Simulation summary

[DFT-r2SCAN] monoclinic In2CaSiO6 (Cc), under 6 GPa pressure: computed smallest direct gap = 2.946 eV
[DFT-HSE06] Ga2Sn4BiAs (P1) (remark: doubtful: it includes the strain energy of another functional's geometry): E_f = 0.0 eV atom⁻¹